Computed values

Compound; Case; Functional; Remark; Result
amorphous oxide of In and Ga in the atomic ratio 2:1; "Ga atom (bonded to 4 O; 2.64 Å from the defect) at interstitial H (charge +1; as a hydroxyl; nearest metals In at 2.5 Å, In at 2.6 Å, Ga at 2.6 Å, In at 3.0 Å and In at 3.3 Å)"; HSE06 on r²SCAN geometries; "such values missed their lab check; a learned potential made the glass"; quadrupole coupling C_Q of ⁷¹Ga 6.0 MHz
amorphous multicomponent oxide with In, Ga and Zn cations in a mole ratio of 1:4:1; "Ga atom (bonded to 5 O; to 4 O without the defect; 2.54 Å from the defect) (the higher in coupling of 2 such) at interstitial H (charge -1; as a hydroxyl; nearest metals Ga at 2.4 Å, Zn at 2.4 Å, Ga at 2.5 Å, Ga at 2.5 Å and In at 2.8 Å)"; LAK on r²SCAN geometries; "such values missed their lab check; a learned potential made the glass; metals trap two of the electrons, and in HSE06 such forms are almost never as stable as charge +1"; quadrupole coupling C_Q of ⁷¹Ga 26.1 MHz
amorphous oxide of Ga and Zn in the atomic ratio 2:1; "Ga atom (bonded to 5 O; to 4 O without the defect; 3.00 Å from the defect) at an O vacancy holding two H (charge 0; as two H on metals; the missing O was bonded to 2 Ga and 1 Zn; nearest metals Ga at 1.7 Å, Zn at 1.8 Å, Ga at 2.1 Å, Ga at 3.0 Å and Ga at 3.3 Å)"; LAK on r²SCAN geometries; "such values missed their lab check; a learned potential made the glass"; quadrupole coupling C_Q of ⁷¹Ga -11.8 MHz
Ga2O3 with an amorphous structure; "Ga atom (bonded to 4 O; 3.53 Å from the defect) at an O vacancy (charge +2; the missing O was bonded to 3 Ga; nearest metals Ga at 1.6 Å, Ga at 2.1 Å, Ga at 2.2 Å, Ga at 3.1 Å and Ga at 3.3 Å)"; LAK on r²SCAN geometries; "such values missed their lab check; a learned potential made the glass; includes a lasting rearrangement of the glass"; quadrupole coupling C_Q of ⁷¹Ga -7.8 MHz
amorphous multicomponent oxide with In, Ga and Zn cations in a mole ratio of 3:2:1; Ga atom (bonded to 4 O at 1.82 to 1.87 Å) (the lower in coupling of 2 such), pristine, quenched model 6; r2SCAN; "such values missed their lab check; a learned potential made the glass; the sign means little, as η is near 1"; "quadrupole coupling C_Q of ⁷¹Ga 10.3 MHz; field-gradient asymmetry η 0.95"
amorphous In-Ga oxide (In:Ga = 1:2); "Ga atom (bonded to 5 O; 3.76 Å from the defect) at an O vacancy (charge +2; the missing O was bonded to 3 Ga; nearest metals Ga at 1.9 Å, Ga at 2.2 Å, Ga at 2.6 Å, In at 2.8 Å and Ga at 3.1 Å)"; LAK on r²SCAN geometries; "such values missed their lab check; a learned potential made the glass; includes a lasting rearrangement of the glass"; quadrupole coupling C_Q of ⁷¹Ga -16.7 MHz
amorphous oxide of Ga and Zn in the atomic ratio 1:1; Ga atom (bonded to 4 O at 1.83 to 1.89 Å), pristine, quenched model 5; r2SCAN; "such values missed their lab check; a learned potential made the glass"; "quadrupole coupling C_Q of ⁷¹Ga 22.9 MHz; field-gradient asymmetry η 0.47"
amorphous oxide of Ga and Zn in the atomic ratio 1:5; "Ga atom (neighbours O at 1.81, 1.82 and 1.85 Å; H at 1.64 Å; nearest metal Zn at 2.90 Å; 1.64 Å from the defect) at an O vacancy holding two H (charge 0; as two H on metals; the missing O was bonded to 1 Ga and 3 Zn; nearest metals Ga at 1.6 Å, Zn at 2.1 Å, Zn at 2.2 Å, Zn at 3.0 Å and Zn at 3.5 Å)"; r2SCAN; "such values missed their lab check; a learned potential made the glass; includes a lasting rearrangement of the glass"; "quadrupole coupling C_Q of ⁷¹Ga -8.9 MHz; field-gradient asymmetry η 0.77"
amorphous oxide of In and Ga in the atomic ratio 1:5; "Ga atom (bonded to 5 O; 3.56 Å from the defect) at an O vacancy holding two H (charge 0; as two H on metals; the missing O was bonded to 3 Ga; nearest metals Ga at 1.9 Å, Ga at 1.9 Å, Ga at 2.1 Å, Ga at 3.1 Å and Ga at 3.6 Å)"; HSE06 on r²SCAN geometries; "such values missed their lab check; a learned potential made the glass"; quadrupole coupling C_Q of ⁷¹Ga 23.5 MHz
amorphous In-Ga-Zn oxide (In:Ga:Zn = 1:3:2); "Ga atom (bonded to 5 O; 2.36 Å from the defect) at an O vacancy holding one H (charge +1; as H on metal; the missing O was bonded to 1 Ga and 3 Zn; nearest metals Zn at 1.9 Å, Zn at 1.9 Å, Ga at 2.4 Å, Zn at 3.0 Å and Ga at 3.4 Å)"; r2SCAN; "such values missed their lab check; a learned potential made the glass"; "quadrupole coupling C_Q of ⁷¹Ga 27.7 MHz; field-gradient asymmetry η 0.38"
amorphous oxide of Ga and Zn in the atomic ratio 5:1; Ga atom (bonded to 4 O at 1.82 to 1.92 Å), pristine, quenched model 4; HSE06 on r²SCAN geometries; "such values missed their lab check; a learned potential made the glass"; quadrupole coupling C_Q of ⁷¹Ga 18.2 MHz
amorphous Ga-Zn oxide (Ga:Zn = 1:2); Ga atom (bonded to 4 O at 1.86 to 1.89 Å), defect-free, quenched sample 3; HSE06 on r²SCAN geometries; "such values missed their lab check; a learned potential made the glass"; quadrupole coupling C_Q of ⁷¹Ga -4.1 MHz
amorphous multicomponent oxide with In, Ga and Zn cations in a mole ratio of 2:3:1; "Ga atom (bonded to 4 O; to 5 O without the defect; 2.41 Å from the defect) at an O vacancy (charge 0; the missing O was bonded to 1 In and 2 Ga; nearest metals Ga at 1.5 Å, In at 1.9 Å, Ga at 2.4 Å, Ga at 3.3 Å and Ga at 3.7 Å)"; HSE06 on r²SCAN geometries; "such values missed their lab check; a learned potential made the glass"; quadrupole coupling C_Q of ⁷¹Ga -19.6 MHz
amorphous In-Ga oxide (In:Ga = 1:1); Ga atom (bonded to 5 O at 1.84 to 2.05 Å), defect-free, quenched sample 6; r2SCAN; "such values missed their lab check; a learned potential made the glass"; "quadrupole coupling C_Q of ⁷¹Ga 10.9 MHz; field-gradient asymmetry η 0.54"
amorphous In-Ga-Zn oxide (In:Ga:Zn = 3:1:1); Ga atom (bonded to 4 O at 1.81 to 1.90 Å) (the higher in coupling of 2 such), defect-free, quenched sample 6; HSE06 on r²SCAN geometries; "such values missed their lab check; a learned potential made the glass"; quadrupole coupling C_Q of ⁷¹Ga 17.4 MHz
amorphous In-Ga oxide (In:Ga = 3:1); "Ga atom (with a share of the trapped electrons; neighbours O at 1.90, 1.91 and 1.98 Å; nearest metal Ga at 2.70 Å; 3.89 Å from the defect) at interstitial H (charge -1; as a hydroxyl; nearest metals In at 2.6 Å, In at 2.6 Å, In at 2.7 Å, In at 2.7 Å and In at 3.1 Å)"; r2SCAN; "such values missed their lab check; a learned potential made the glass; metals trap two of the electrons, and in HSE06 such forms are almost never as stable as charge +1; includes a lasting rearrangement of the glass"; "quadrupole coupling C_Q of ⁷¹Ga -20.5 MHz; field-gradient asymmetry η 0.35"
amorphous multicomponent oxide with In, Ga and Zn cations in a mole ratio of 2:1:2; "Ga atom (bonded to 4 O; to 5 O without the defect; 2.03 Å from the defect) at an O vacancy (charge +2; the missing O was bonded to 2 In and 1 Ga; nearest metals Ga at 2.0 Å, In at 2.2 Å, In at 2.5 Å, Ga at 3.3 Å and Zn at 3.6 Å)"; LAK on r²SCAN geometries; "such values missed their lab check; a learned potential made the glass; includes a lasting rearrangement of the glass"; quadrupole coupling C_Q of ⁷¹Ga 18.9 MHz
amorphous multicomponent oxide with In, Ga and Zn cations in a mole ratio of 3:1:2; "Ga atom (bonded to 4 O; 3.45 Å from the defect) at an O vacancy (charge 0; the missing O was bonded to 1 In and 2 Zn; nearest metals Zn at 1.7 Å, Zn at 1.8 Å, In at 1.8 Å, In at 3.2 Å and Ga at 3.5 Å)"; LAK on r²SCAN geometries; "such values missed their lab check; a learned potential made the glass"; quadrupole coupling C_Q of ⁷¹Ga 19.3 MHz